DFT results

1. rhombohedral Ba₈AsP₃I₄ in No. 166: r²SCAN+rVV10 3p-projected electron count per P site in the occupied bands 5.0, normalized first moment of the occupied P 3p projected density of states about the VBM -0.33 eV, 5p-projected electron count per I site in the occupied bands 5.7, normalized first moment of the occupied I 5p projected density of states about the VBM -3.47 eV
2. orthorhombic Sm₂SiO₄Te in No. 57: r2SCAN meta-GGA 5d-projected electron count per Sm site in the occupied bands 1.4, normalized first moment of the occupied Sm 5d projected density of states about the VBM -4.57 eV, 3p-projected electron count per Si site in the occupied bands 0.9, normalized first moment of the occupied Si 3p projected density of states about the VBM -6.74 eV, 2p-projected electron count per O site in the occupied bands 5.0, normalized first moment of the occupied O 2p projected density of states about the VBM -5.15 eV
3. orthorhombic Ru₃Ir intermetallic in No. 59: r2SCAN meta-GGA 4d-projected electron count per Ru site in the occupied bands 7.1, occupied Ru 4d band center relative to the Fermi level -3.42 eV, 5d-projected electron count per Ir site in the occupied bands 7.8, occupied Ir 5d band center relative to the Fermi level -4.07 eV
4. orthorhombic YFe₆Sn₆ intermetallic in No. 71: r2SCAN meta-GGA 5p-projected electron count per Sn site in the occupied bands 2.9, occupied Sn 5p band center relative to the Fermi level -3.82 eV
5. tetragonal Ca₂Pd₄AuSn₃ intermetallic in No. 115: r2SCAN meta-GGA 4d-projected electron count per Pd site in the occupied bands 9.4, occupied Pd 4d band center relative to the Fermi level -3.24 eV, 5d-projected electron count per Au site in the occupied bands 9.7, occupied Au 5d band center relative to the Fermi level -4.61 eV, 5s-projected electron count per Sn site in the occupied bands 1.5, occupied Sn 5s band center relative to the Fermi level -7.68 eV
6. orthorhombic chromium tantalum telluride (CrTa₄Te₄) in No. 55: r²SCAN+rVV10 3d-projected electron count per Cr site in the occupied bands 5.1, occupied Cr 3d band center relative to the Fermi level -2.41 eV, 5d-projected electron count per Ta site in the occupied bands 4.0, occupied Ta 5d band center relative to the Fermi level -2.72 eV, 5s-projected electron count per Te site in the occupied bands 1.8, occupied Te 5s band center relative to the Fermi level -11.64 eV
7. tetragonal YCrIn₅ intermetallic in No. 123: r2SCAN meta-GGA 4d-projected electron count per Y site in the occupied bands 2.3, occupied Y 4d band center relative to the Fermi level -2.43 eV, 3d-projected electron count per Cr site in the occupied bands 5.1, occupied Cr 3d band center relative to the Fermi level -2.10 eV, 5s-projected electron count per In site in the occupied bands 1.1, occupied In 5s band center relative to the Fermi level -5.73 eV
8. Zn6Ga5Al in C2/m: r2SCAN meta-GGA 3d-projected electron count per Zn site in the occupied bands 9.9, occupied Zn 3d band center relative to the Fermi level -7.94 eV, 4s-projected electron count per Ga site in the occupied bands 1.4, occupied Ga 4s band center relative to the Fermi level -6.15 eV, 4p-projected electron count per Ga site in the occupied bands 2.6, occupied Ga 4p band center relative to the Fermi level -4.14 eV
9. orthorhombic Ag₂CuGeS₄ in No. 31: r2SCAN meta-GGA 4p-projected electron count per Ge site in the occupied bands 2.2, 3p-projected electron count per S site in the occupied bands 4.7, occupied S 3p band center relative to the Fermi level -3.33 eV
10. tetragonal BaAg₂In₆ intermetallic in No. 123: r2SCAN meta-GGA 5p-projected electron count per In site in the occupied bands 2.0, occupied In 5p band center relative to the Fermi level -3.24 eV
11. orthorhombic Ta₇Cu₁₀Ga₃₄ intermetallic in No. 65: r2SCAN meta-GGA 4p-projected electron count per Ga site in the occupied bands 2.1, occupied Ga 4p band center relative to the Fermi level -4.08 eV
12. trigonal hafnium titanium indium nitride (HfTiInN) in No. 164: r2SCAN meta-GGA 5p-projected electron count per In site in the occupied bands 2.2, occupied In 5p band center relative to the Fermi level -3.20 eV, 2p-projected electron count per N site in the occupied bands 4.1, occupied N 2p band center relative to the Fermi level -5.75 eV
13. tetragonal yttrium platinum silicide (YPt₂Si₂) in No. 129: r2SCAN meta-GGA 4d-projected electron count per Y site in the occupied bands 2.2, occupied Y 4d band center relative to the Fermi level -2.94 eV, 5d-projected electron count per Pt site in the occupied bands 8.9, occupied Pt 5d band center relative to the Fermi level -4.62 eV, 3p-projected electron count per Si site in the occupied bands 2.9, occupied Si 3p band center relative to the Fermi level -4.40 eV
14. trigonal Sr₃NiGe₂O₈ in No. 164: r²SCAN+U 2p-projected electron count per O site in the occupied bands 5.2, normalized first moment of the occupied O 2p projected density of states about the VBM -1.87 eV
15. orthorhombic holmium palladium germanide (HoPdGe) in No. 44: r2SCAN meta-GGA 4p-projected electron count per Ge site in the occupied bands 3.1, occupied Ge 4p band center relative to the Fermi level -2.93 eV
16. monoclinic Mg₈RuGa₂ intermetallic in No. 12: r2SCAN meta-GGA 4d-projected electron count per Ru site in the occupied bands 8.3, occupied Ru 4d band center relative to the Fermi level -1.41 eV, 4s-projected electron count per Ga site in the occupied bands 1.7, occupied Ga 4s band center relative to the Fermi level -6.28 eV, 4p-projected electron count per Ga site in the occupied bands 3.7, occupied Ga 4p band center relative to the Fermi level -2.35 eV
17. tetragonal Co₃Ga₂Al intermetallic in No. 123: r2SCAN meta-GGA 3d-projected electron count per Co site in the occupied bands 8.0, occupied Co 3d band center relative to the Fermi level -1.82 eV, 4s-projected electron count per Ga site in the occupied bands 1.0, occupied Ga 4s band center relative to the Fermi level -7.80 eV, 4p-projected electron count per Ga site in the occupied bands 2.4, occupied Ga 4p band center relative to the Fermi level -4.60 eV
18. K2SnBi in Pbcm: r²SCAN+rVV10 3p-projected electron count per K site in the occupied bands 6.0, occupied K 3p band center relative to the Fermi level -15.72 eV, 5s-projected electron count per Sn site in the occupied bands 1.7, occupied Sn 5s band center relative to the Fermi level -7.12 eV, 5p-projected electron count per Sn site in the occupied bands 2.7, occupied Sn 5p band center relative to the Fermi level -2.63 eV
19. Ag2MnO2(PO4) in C2/m: r²SCAN+U 4d-projected electron count per Ag site in the occupied bands 9.7, occupied Ag 4d band center relative to the Fermi level -2.48 eV, 3d-projected electron count per Mn site in the occupied bands 4.8, occupied Mn 3d band center relative to the Fermi level -4.48 eV, 3p-projected electron count per P site in the occupied bands 1.0, occupied P 3p band center relative to the Fermi level -6.47 eV
20. hexagonal barium palladium arsenide (Ba₂Pd₆As₃) in No. 189: r2SCAN meta-GGA 4p-projected electron count per As site in the occupied bands 3.9, occupied As 4p band center relative to the Fermi level -3.46 eV
21. C20H16F2Ge in Cc: r²SCAN+rVV10 1s-projected electron count per H site in the occupied bands 0.7, normalized first moment of the occupied H 1s projected density of states about the VBM -5.08 eV, 2p-projected electron count per F site in the occupied bands 5.3, normalized first moment of the occupied F 2p projected density of states about the VBM -5.46 eV
22. tetragonal Ag₂MnAsS₄ in No. 82: r2SCAN meta-GGA 4d-projected electron count per Ag site in the occupied bands 9.8, occupied Ag 4d band center relative to the Fermi level -3.62 eV, 3d-projected electron count per Mn site in the occupied bands 5.3, occupied Mn 3d band center relative to the Fermi level -2.97 eV, 4s-projected electron count per As site in the occupied bands 1.8, occupied As 4s band center relative to the Fermi level -11.68 eV
23. Ca2In5Bi5 in C2/m: r²SCAN+rVV10 5s-projected electron count per In site in the occupied bands 1.4, occupied In 5s band center relative to the Fermi level -4.94 eV, 5p-projected electron count per In site in the occupied bands 1.9, 6s-projected electron count per Bi site in the occupied bands 1.8, occupied Bi 6s band center relative to the Fermi level -10.67 eV, 6p-projected electron count per Bi site in the occupied bands 3.3
24. YbNi3Ga2 in P6/mmm: r2SCAN meta-GGA 4s-projected electron count per Ga site in the occupied bands 1.1, occupied Ga 4s band center relative to the Fermi level -7.22 eV, 4p-projected electron count per Ga site in the occupied bands 2.4, occupied Ga 4p band center relative to the Fermi level -3.63 eV
25. monoclinic Ba₃Pd₄Bi₂ intermetallic in No. 12: r²SCAN+rVV10 5p-projected electron count per Ba site in the occupied bands 6.0, occupied Ba 5p band center relative to the Fermi level -13.82 eV, 4d-projected electron count per Pd site in the occupied bands 9.5, occupied Pd 4d band center relative to the Fermi level -2.62 eV, 6s-projected electron count per Bi site in the occupied bands 1.8, occupied Bi 6s band center relative to the Fermi level -11.03 eV
26. orthorhombic Sc₂RhIrIn₄ intermetallic in No. 38: r2SCAN meta-GGA 5s-projected electron count per In site in the occupied bands 1.1, occupied In 5s band center relative to the Fermi level -6.12 eV, 5p-projected electron count per In site in the occupied bands 2.2, occupied In 5p band center relative to the Fermi level -3.26 eV
27. rhombohedral Rb₂Pa(BO₃)₂ in No. 166: r2SCAN meta-GGA 4p-projected electron count per Rb site in the occupied bands 5.9, normalized first moment of the occupied Rb 4p projected density of states about the VBM -12.70 eV, 6d-projected electron count per Pa site in the occupied bands 1.4, normalized first moment of the occupied Pa 6d projected density of states about the VBM -6.73 eV, 5f-projected electron count per Pa site in the occupied bands 1.8, normalized first moment of the occupied Pa 5f projected density of states about the VBM -2.24 eV
28. cubic copper iridium telluride (CuIr₂Te₄) in No. 227: r2SCAN meta-GGA 5p-projected electron count per Te site in the occupied bands 4.2, occupied Te 5p band center relative to the Fermi level -3.78 eV
29. tetragonal barium lanthanum zinc oxide (BaLa₂ZnO₅) in No. 140: r2SCAN meta-GGA 5p-projected electron count per Ba site in the occupied bands 5.9, normalized first moment of the occupied Ba 5p projected density of states about the VBM -11.12 eV, 5d-projected electron count per La site in the occupied bands 1.2, normalized first moment of the occupied La 5d projected density of states about the VBM -2.24 eV, 4f-projected electron count per La site in the occupied bands 0.2, normalized first moment of the occupied La 4f projected density of states about the VBM -1.37 eV
30. tetragonal zirconium niobium germanide (ZrNbGe) in No. 139: r2SCAN meta-GGA 4p-projected electron count per Ge site in the occupied bands 3.0, occupied Ge 4p band center relative to the Fermi level -2.94 eV
31. orthorhombic Ag₂TiGeO₅ in No. 36: r2SCAN meta-GGA 4d-projected electron count per Ag site in the occupied bands 9.9, normalized first moment of the occupied Ag 4d projected density of states about the VBM -1.95 eV, 3d-projected electron count per Ti site in the occupied bands 2.0, normalized first moment of the occupied Ti 3d projected density of states about the VBM -3.89 eV, 4s-projected electron count per Ge site in the occupied bands 0.6, normalized first moment of the occupied Ge 4s projected density of states about the VBM -8.22 eV
32. tetragonal SrMnSbF in No. 129: r2SCAN meta-GGA 2p-projected electron count per F site in the occupied bands 5.8, normalized first moment of the occupied F 2p projected density of states about the VBM -6.34 eV